First-principles data

Na2LiCoH6 [P-3m1] by DFT (LDA) → C33 78.89 GPa, C44 8.21 GPa, Poisson's ratio (Voigt–Reuss–Hill average) 0.206, longitudinal sound velocity vl (polycrystalline) 4.913 km/s, isotropic aggregate VS 2.989 km/s, Debye temperature from elastic wave velocities 459.9 K
MgHf3Pt2 [P4/mmm] by DFT-r2SCAN → C33 174.5 GPa, C44 49.17 GPa, Poisson's ratio (Voigt–Reuss–Hill average) 0.358, longitudinal sound velocity vl (polycrystalline) 3.768 km/s, isotropic aggregate VS 1.772 km/s, Debye temperature from elastic wave velocities 223.6 K